DFT results

compound; system; method; remark; ΔE relative to the polar state [meV per 10-atom cell]
single-layer CuInP2S6 with the CuInP2S6 structure; non-polar counterpart constrained to the polar unit cell, with +1% strain applied biaxially; r2SCAN; not checked against measurements; 339.07